First-principles data

When orthorhombic FrK4Br5 in Immm, no. 71 (+3.6% uniaxial strain along [010]) is calculated with DFT (PBEsol), the strain energy is 4.036 meV atom⁻¹ and the σ (uniaxial, tension positive) is 0.867 GPa.
When merenskyite (PdTe2) (-2.25% uniaxial strain along [0001]) is calculated with PET-OMat-S (machine-learned potential), the strain energy is 2.373 meV atom⁻¹ and the σ (uniaxial, tension positive) is -1.272 GPa.
When orthorhombic Bi2GeO5 in Cmc21, no. 36 (-0.75% biaxial strain in the (100) plane) is calculated with PET-OMAD-S (machine-learned potential), the strain energy is 0.453 meV atom⁻¹ and the average in-plane stress (tensile positive) is -0.722 GPa.
We ran PET-OMat-S (machine-learned potential) on normal spinel MgAl2O4 (-1.5% uniaxial strain along [111]) and found that its strain energy is 2.295 meV atom⁻¹ and its σ (uniaxial, tension positive) is -5.054 GPa.
When LiSc2NbO6 in R3 (+1.5% biaxial strain in the (0001) plane) is calculated with MACE-MPA-0 (machine-learned potential), the strain energy is 4.600 meV atom⁻¹ and the average in-plane stress (tensile positive) is 4.025 GPa.
We ran DFT (PBEsol) on rhombohedral Y6MoO12 in R-3, no. 148 (-1.5% uniaxial strain along [11-20]) and found that its strain energy is 1.596 meV atom⁻¹ and its σ (uniaxial, tension positive) is -2.597 GPa.
When orthorhombic SiSn in Pmma, no. 51 (+3.6% biaxial strain in the (001) plane, other dimensions held) is calculated with hybrid DFT (HSE06), the strain energy is 30.94 meV atom⁻¹ and the average in-plane stress (tensile positive) is 4.682 GPa.
We ran MS-B86bl on trigonal TiSi3C4 in P3m1, no. 156 (+2.4% uniaxial strain along [0001], other dimensions held) and found that its strain energy is 8.636 meV atom⁻¹ and its σ (uniaxial, tension positive) is 10.32 GPa.